1. double perovskite PtLa2MgO6(010) surface, 5.6 Å film: r2SCAN meta-GGA electron affinity 4.66 eV
2. CdPb3SSe3(010) surface [Cm], 4.2 Å film: HLE16 electron affinity 3.41 eV
3. AlSiTe [R-3m], two-dimensional structure, 2 layers: r2SCAN+SOC electron affinity 3.37 eV
4. SrCaZn2Si2 [P-3m1], (11-20) surface, 4.2 Å film: r2SCAN meta-GGA electron affinity 2.77 eV
5. TiGeO4 [C2/m], (110) surface, 3.5 Å film: r2SCAN meta-GGA electron affinity 4.75 eV
6. CaPtH4 [Immm], (100) surface, 7.7 Å film: GGA-PBEsol electron affinity 3.74 eV
7. ZnO(100) surface [Pnma], 14.2 Å film: r2SCAN-L electron affinity 4.60 eV; vs lab value: ZnO (P63mc): electron affinity 4.3 eV (n-type)
8. GaIn4P4Sb(100) surface [Imm2], 8.4 Å film: DFT-LDA electron affinity 4.24 eV
9. In2Al2PSb3 [Cm], (010) surface, 4.4 Å film: GGA-PBEsol electron affinity 3.71 eV
10. KCrS2 [P-3m1], (10-10) surface, 12.4 Å film: HSE06 hybrid DFT electron affinity 2.79 eV
11. In2Bi2Sb2Te9 [Cm], two-dimensional structure, 1 layer: MS1 electron affinity 4.76 eV
12. Li2O(001) surface [P4_2/mnm], 9.2 Å film: SCAN electron affinity 1.49 eV
13. MgHgS2, (010) film, about 9 Å thick (on the ordered crystal's own axes), with Pb for the outermost Hg: DFT-LDA electron affinity 4.86 eV
14. CdZn2Se3 [P3m1], (11-20) surface, 8.2 Å film: DFT-LDA electron affinity 4.40 eV
15. Al2Ga3P4Sb(010) surface [Cm], 5.9 Å film: HSE06 hybrid DFT electron affinity 4.81 eV
16. Hf3Zr2S4Se6 [Cm], sheet, 1 layer: DFT-LDA electron affinity 5.41 eV
17. ordered In0.5Ga0.5Sb(110) surface [Pmc2_1], 3.9 Å film: SCAN+rVV10 electron affinity 3.79 eV
18. BiInCs2I6(10-10) surface [R-3], 7.7 Å film: r2SCAN+D3(BJ) electron affinity 3.93 eV
19. Bi2O2BrI [P4mm], sheet, 2 layers: DFT-LDA (remark: doubtful) electron affinity 5.23 eV
20. RhTeBr [P3m1], sheet, 2 layers: DFT-LDA (remark: doubtful) electron affinity 4.10 eV
21. H2P2ZrO6, nitrogen replacing oxygen in a sheet, 1 in 18: r2SCAN+rVV10 (remark: doubtful) electron affinity 4.79 eV
22. WBaO4(001) surface [P2_1/m], 7.3 Å film: SOGGA (remark: doubtful: the result may owe much to the strain of another method's geometry) electron affinity 3.20 eV
23. Al4GaAsSb4(11-20) surface [R3m], 4.3 Å film: vdW-DF3-opt2 electron affinity 3.85 eV
24. VCa2O4, film with its surfaces parallel to the (010) planes, about 14 Å thick (on the ordered crystal's own axes), with Mg for the outermost Ca: HSE06 hybrid DFT electron affinity 2.85 eV